DFT results

Formula; Space group; System; Functional; Remark; Result
Ru6NiAl7; R-3; Si substituting for Al (next to 1 Ni and 7 Ru), 1 in 14; r²SCAN+SOC; -; average DOS within approximately ±0.4 eV of the Fermi level 0.590 states/eV per atom
Si5CGe4; P1; antimony dopant on a germanium site (site 4 of 4), 1 in 12; hybrid DFT (HSE06); -; average DOS within approximately ±0.4 eV of the Fermi level 0.075 states/eV per atom
CaRh2Ge2; I4/mmm; sodium dopant on a calcium site, 1 in 5; hybrid DFT (HSE06); -; average DOS within approximately ±0.4 eV of the Fermi level 0.243 states/eV per atom
Nb5Cr; Cmmm; Zr substituting for Nb (site 2 of 3), 10% Zr; r²SCAN+rVV10; -; average DOS within approximately ±0.4 eV of the Fermi level 1.237 states/eV per atom
Ag2Cu3NiSn2; Pmm2; neutral Ni-on-Cu antisite (next to 4 Ag, 4 Cu and 4 Sn), 32-atom cell; r²SCAN+rVV10; -; average DOS within approximately ±0.4 eV of the Fermi level 0.360 states/eV per atom
Zr5Te4; I4/m; -; DFT (PBEsol); -; average DOS within approximately ±0.4 eV of the Fermi level 0.650 states/eV per atom
HfTa3C2; P-3m1; Zr substituting for Hf, 1 in 6; hybrid DFT (HSE06); -; average DOS within approximately ±0.4 eV of the Fermi level 0.341 states/eV per atom
Y8CuTe4Se3; R-3m; -; DFT (PBEsol); -; average DOS within approximately ±0.4 eV of the Fermi level 0.488 states/eV per atom
Au2Cu2Sn; I4mm; palladium dopant on a gold site (10-fold site), 1 in 10; DFT (r2SCAN); -; average DOS within approximately ±0.4 eV of the Fermi level 0.309 states/eV per atom
Co7NiCu4; P3m1; -; DFT (r2SCAN); -; "average DOS within approximately ±0.4 eV of the Fermi level 0.695 states/eV per atom; largest local magnetic moment (spin contribution) 1.851 μB"
VPd14Ga; P4/mmm; -; BEEF-vdW; -; average DOS within approximately ±0.4 eV of the Fermi level 1.139 states/eV per atom
RhPO5; C2/c; neutral oxygen monovacancy (site 2 of 3), 28-atom cell; vdW-DF-cx; -; "average DOS within approximately ±0.4 eV of the Fermi level 0.397 states/eV per atom; total spin magnetic moment of the cell 0.004 μB; largest local magnetic moment (spin contribution) 0.002 μB"
Ni4Cu3Al; Pmm2; -; mBEEF; -; average DOS within approximately ±0.4 eV of the Fermi level 0.741 states/eV per atom
Ti5RuAlC3; R3m; nitrogen dopant on a carbon site (site 3 of 3), 1 in 12; DFT (r2SCAN); -; average DOS within approximately ±0.4 eV of the Fermi level 0.443 states/eV per atom
SnGe6; Imm2; -; DFT (PBEsol); doubtful: it relaxed to a cell whose proportions differ from the given one's by over 8%; average DOS within approximately ±0.4 eV of the Fermi level 0.061 states/eV per atom
Ca2Cu4GeAs3; C222; lead dopant on an arsenic site (4-fold site), 1 in 9; hybrid DFT (HSE06); -; average DOS within approximately ±0.4 eV of the Fermi level 0.201 states/eV per atom
Fe2Pd8Ag; C2/m; -; HSE12; -; "average DOS within approximately ±0.4 eV of the Fermi level 0.340 states/eV per atom; degree of spin polarisation around E_F -44.48 %; largest local magnetic moment (spin contribution) 3.881 μB"
CaRh3GaGe; P-6m2; neutral calcium monovacancy, 36-atom cell; rMS-RPBEl; -; average DOS within approximately ±0.4 eV of the Fermi level 0.507 states/eV per atom
Ca2RhPt3; R-3m; neutral calcium monovacancy, 24-atom cell; HSE12s; -; average DOS within approximately ±0.4 eV of the Fermi level 0.359 states/eV per atom
IrCo; R3m; Ru substituting for Co (site 4 of 4), 25% Ru; r²SCAN+rVV10; not the ground state; "average DOS within approximately ±0.4 eV of the Fermi level 1.019 states/eV per atom; degree of spin polarisation around E_F -24.68 %; total spin magnetic moment of the cell 6.077 μB; largest local magnetic moment (spin contribution) 2.025 μB"
CuPd7Ag10; P1; far pair; r²SCAN-L; -; average DOS within approximately ±0.4 eV of the Fermi level 0.359 states/eV per atom
Rh2CoAl4; P4/mmm; neutral antisite aluminum on the cobalt sublattice, 28-atom cell; DFT (PBEsol); -; "average DOS within approximately ±0.4 eV of the Fermi level 0.405 states/eV per atom; degree of spin polarisation around E_F 5.34 %; total spin magnetic moment of the cell 0.947 μB; largest local magnetic moment (spin contribution) 0.452 μB"
WAs2; C2/m; Sb substituting for As (8-fold site), 1 in 24; DFT (PBEsol); -; average DOS within approximately ±0.4 eV of the Fermi level 0.401 states/eV per atom
Ba5Sr4; I4/mmm; neutral strontium self-interstitial, 27-atom cell; r²SCAN+SOC; -; average DOS within approximately ±0.4 eV of the Fermi level 1.399 states/eV per atom